Q: What does r²SCAN+U give for Ca2Ni3O8 (C2/m)?
A: The effective electron mass in the b direction is 1.0 mₑ, the effective mass m_n* for electrons 2° away from the a axis is 2.3 mₑ and the m_e* at 2° from the ab-plane normal is 14 mₑ.